Computed values

| crystal | space group | method | result |
|---|---|---|---|
| C10H22PPt | P-1 | r2SCAN+rVV10 | electric field gradient Vzz at P 3.51 ×10²¹ V/m²; η of the EFG at P 0.12 |
| CoMn₄N₂Zn | P-6m2, no. 187 | r2SCAN | electric field gradient Vzz at Co -4.70 ×10²¹ V/m²; η of the EFG at Co 0.95; Co NQCC (absolute value) 47.7 MHz; frequency of the uppermost Co NQR line 9.22 MHz; electric field gradient Vzz at Zn -5.64 ×10²¹ V/m²; η of the EFG at Zn 0.02 |
| NO₂Tl | P3₁21, no. 152 | r2SCAN | electric field gradient Vzz at Tl 1.62 ×10²¹ V/m²; η of the EFG at Tl 0.79; electric field gradient Vzz at N -11.4 ×10²¹ V/m²; η of the EFG at N 0.29; N NQCC (absolute value) 5.64 MHz; frequency of the uppermost N NQR line 4.64 MHz |
| GaNa₂O₃Rb | Cmcm, no. 63 | r2SCAN | electric field gradient Vzz at Rb -10.9 ×10²¹ V/m²; η of the EFG at Rb 0.02; Rb NQCC (absolute value) 35.2 MHz; frequency of the uppermost Rb NQR line 17.6 MHz; electric field gradient Vzz at Na 0.95 ×10²¹ V/m²; η of the EFG at Na 0.52 |
| Ta2V3B6 | Cmmm | r2SCAN | electric field gradient Vzz at Ta -4.00 ×10²¹ V/m²; η of the EFG at Ta 0.98; Ta NQCC (absolute value) 307 MHz; frequency of the uppermost Ta NQR line 59.0 MHz |
| BaRh2In2 | Fddd | r2SCAN | electric field gradient Vzz at Ba -10.3 ×10²¹ V/m²; η of the EFG at Ba 0.75; Ba NQCC (absolute value) 58.6 MHz; frequency of the uppermost Ba NQR line 31.9 MHz; electric field gradient Vzz at Rh 6.86 ×10²¹ V/m²; η of the EFG at Rh 0.25 |
| Al₂GePd₈ | C2/m, no. 12 | r2SCAN | electric field gradient Vzz at Al 0.51 ×10²¹ V/m²; η of the EFG at Al 0.45; Al NQCC (absolute value) 1.80 MHz; frequency of the uppermost Al NQR line 0.521 MHz; electric field gradient Vzz at Ge -3.47 ×10²¹ V/m²; η of the EFG at Ge 0.40 |
| NiSe₂Zr₆ | P-62m, no. 189 | r2SCAN | electric field gradient Vzz at Ni 2.32 ×10²¹ V/m²; η of the EFG at Ni 0.00; Ni NQCC (absolute value) 9.09 MHz; frequency of the uppermost Ni NQR line 4.54 MHz; electric field gradient Vzz at Se -4.31 ×10²¹ V/m²; η of the EFG at Se 0.00 |
| SnBr₄·5H₂O | C2/c, no. 15 | r2SCAN+rVV10 | electric field gradient Vzz at Sn -3.87 ×10²¹ V/m²; η of the EFG at Sn 0.23 |
| Au₇Cd₁₆Na₆ | Fm-3m, no. 225 | r2SCAN | electric field gradient Vzz at Na 0.86 ×10²¹ V/m²; η of the EFG at Na 0.00; Na NQCC (absolute value) 2.17 MHz; frequency of the uppermost Na NQR line 1.09 MHz |
| Cs₂O₁₂Pu₃Tl | C2/m, no. 12 | r2SCAN+U | electric field gradient Vzz at Cs -7.58 ×10²¹ V/m²; η of the EFG at Cs 0.00; Cs NQCC (absolute value) 0.629 MHz; frequency of the uppermost Cs NQR line 0.135 MHz; electric field gradient Vzz at Tl -69.3 ×10²¹ V/m²; η of the EFG at Tl 0.35 |
| FHK₂ | R-3m, no. 166 | r2SCAN | electric field gradient Vzz at K 0.101 ×10²¹ V/m²; η of the EFG at K 0.00; K NQCC (absolute value) 0.148 MHz; frequency of the uppermost K NQR line 0.074 MHz; electric field gradient Vzz at H 0.016 ×10²¹ V/m²; η of the EFG at H 0.00 |